Q: What does HSE06 hybrid DFT give for rhombohedral AlScCO [R-3m]?
A: The computed band gap is 1.18 eV.

Task: estimate the r²SCAN+rVV10 result for Gd2SnO5 [P21/c].
Answer: computed band gap 3.36 eV

Q: What does r2SCAN meta-GGA give for monoclinic ScCaCF [P2_1/m]?
A: The computed band gap is 0.78 eV.

Q: What does HSE06 hybrid DFT give for trigonal Ir2YO6 [P-31m]?
A: The computed band gap is 0.81 eV.

Task: estimate the HSE06 hybrid DFT result for tetragonal BaBeC2O6 [I-42d].
Answer: computed band gap 6.55 eV

Q: What does r2SCAN meta-GGA give for monoclinic GaSmRbH7 [P2_1/c] (remark: 4f levels left out)?
A: The computed band gap is 1.30 eV.

Q: What does HSE06 hybrid DFT give for Na2TeI6 [P-31c]?
A: The computed band gap is 2.63 eV.

Task: estimate the r2SCAN meta-GGA result for monoclinic manganese disilicide [C2/m].
Answer: computed band gap 0.00 eV

Q: What does G0W0 with spin-orbit coupling give for orthorhombic MoBi2O6 [Cmce]?
A: The computed band gap is 1.06 eV.
Measurements on MoBi2O6 (Pca21) find a band gap of 2.7 eV (direct, approximate).

Q: What does r2SCAN meta-GGA give for orthorhombic WTaCaC [Cmcm]?
A: The computed band gap is 0.00 eV.

Q: What does HSE06 hybrid DFT give for orthorhombic Fe4BaO7 [Pmmn]?
A: The computed band gap is 3.36 eV.

Task: estimate the HSE06 hybrid DFT result for TaNbO5 [Pmc21].
Answer: computed band gap 3.23 eV